When LuGaO3 (space group R32) is calculated with MS2, the calculated band gap is 3.3 eV.
We ran vdW-DF on Cu substituting for Mn in MnBi2Te4 (space group R-3m) (1 in 4) (remark: doubtful: the moment doesn't fit the electron count, so bands are partly filled on this k-mesh) and found that its net spin moment of the cell is 14.21 μB and its largest spin moment on one atom is 4.204 μB.
We ran PBE+D3(BJ) on the (110) surface of rock-salt RbH (space group Fm-3m) (10.5 Å film) and found that its ionization energy is 3.2 eV.
We ran PBE on a (11-20)-oriented surface of Au2InSnSb2 (space group R3m) (7.3 Å thick layer) (remark: doubtful) and found that its density of states within about 0.2 eV of the Fermi level is 0.486 states/eV per atom.
When a (11-20)-oriented surface of Al3As2Sb (space group P3m1) (4.1 Å thick layer) is calculated with HSE06, the calculated smallest direct gap is 2.657 eV.
We ran PBE on a (001)-oriented surface of HfTiO4 (space group P2/c) (7.7 Å thick layer) and found that its surface energy is 1.1 J/m2.
We ran PET-MAD-S 1.6 (machine-learned potential) on a (11-20)-oriented surface of Zn2SeTe (space group P3m1) (6.2 Å thick layer) and found that its surface energy is 0.3 J/m2.
We ran PBEsol on Lu3AlO6 (space group Cm) and found that its mean electron mass is 0.40 m_e.
We ran revTPSS on Ta replacing Sc in C15 ScNi2 (on 1 of 8 sublattice sites) and found that its density of states within about 0.4 eV of the Fermi level is 0.810 states/eV per atom.
When a (10-10)-oriented surface of Zr3CN2 (space group P-3m1) (11.3 Å thick layer) is calculated with PBEsol, the surface energy is 3.0 J/m2.
When a neutral W vacancy in WMoSe2Te2 (space group P3m1) (24-atom supercell) is calculated with r2SCAN+rVV10, the calculated gap between filled and empty levels is 0.000 eV.
When a (010)-oriented surface of BaSeS (space group Cc) (4.9 Å thick layer) is calculated with PBE, the calculated band gap is 1.7 eV.
We ran LDA on a (11-20)-oriented surface of In2PAs (space group R3m) (8.5 Å thick layer) and found that its electron affinity is 4.0 eV.
When the (11-20) surface of BeGeAs2 (space group R3m) (3.8 Å film) is calculated with WC, the ionization energy is 5.4 eV.
When a substitutional P dopant in lonsdaleite (C) (space group P63/mmc) (on 1 of 48 sublattice sites) is calculated with PBEsol, the lattice constant a is 2.519 Å, the lattice constant c is 4.201 Å, the mean distance from the doped site to its 4 nearest neighbours is 1.712 Å and the change in volume per atom is 2.604 %.
When a neutral O vacancy (site 1 of 2) in GaAl3O6 (space group R3) (40-atom host supercell, chemical potentials taken from the elemental phases) is calculated with MACE-MPA-0 (machine-learned potential), the defect formation energy is 6.2 eV.
We ran LDA on Sb substituting for Te in In3GaTeSe3 (space group P3m1) (1 in 4) (remark: doubtful) and found that its net spin moment of the cell is 0.412 μB and its largest spin moment on one atom is 0.062 μB.
When a (111)-oriented surface of antifluorite Li2O (21.4 Å thick layer) is calculated with PBE, the mean distance to the nearest neighbour is 2.001 Å, the distance between the film's outermost nuclei is 19.99 Å and the shortest distance between two atoms is 1.988 Å.
When the (001) surface of Au (space group Fm-3m) (12.5 Å film) is calculated with PBEsol (remark: doubtful: it includes the strain energy of another functional's geometry), the surface energy is 1.2 J/m2. When Au (Fm-3m) is measured, the mean surface energy is 1.41 J/m² (near melting point).
We ran LDA on Hf2CN (space group P2/m) and found that its density of states within about 0.4 eV of the Fermi level is 0.227 states/eV per atom.
When eta-AuSn4 (space group Ccce) is calculated with MACE-MPA-0 (machine-learned potential), the energy of formation is -0.1 eV/atom. Experimentally, AuSn4 (η, Aea2) has a formation enthalpy of -38.7 kJ/mol, or -0.0802 eV/atom (273 K).
When Al5In3P4As4 (space group P1) is calculated with PBE, the mean electron mass is 0.11 m_e.
We ran revPBE on ScAl2Ru3 (space group P-3m1) (remark: doubtful: it includes the strain energy of another functional's geometry) and found that its energy of mixing from ScRu and AlRu in the Pm-3m structure is 1.127 meV/atom.
We ran PBE on a neutral N interstitial in HfTiN (space group Cmmm) (24-atom supercell) and found that its largest shift of a host atom is 0.120 Å.